When intact adsorbed BF3 on NH/TiN(111) (1 ML, bulk-continuation N sites) (adsorption density 1.08 nm⁻²) is calculated with r2SCAN on r2SCAN+rVV10 geometries (remark: an idealized termination), the work function (WF) of the surface with the adsorbed species is 4.37 eV.
When intact adsorbed WCl5 on Mo(110) (clean surface) (adsorption density 0.89 nm⁻²) is calculated with r2SCAN on r2SCAN+rVV10 geometries (remark: at best metastable, as a reacted form is lower), the work function (WF) of the surface with the adsorbed species is 5.40 eV.
When intact adsorbed SF4 on Ir(111) surface with a 1/4 ML (2×2) oxygen overlayer in fcc hollow sites (adsorption density 0.98 nm⁻²) is calculated with r2SCAN on r2SCAN+rVV10 geometries (remark: at best metastable, as a reacted form is lower), the work function (WF) of the surface with the adsorbed species is 5.72 eV.
When the adsorbed product of the step SiH3(NiPr2) → SiH3* + NiPr2* on Cu(111) (clean surface) (adsorption density 1.14 nm⁻²) is calculated with r2SCAN on r2SCAN+rVV10 geometries (remark: the product may have lower forms), the work function (WF) of the surface with the adsorbed species is 4.01 eV.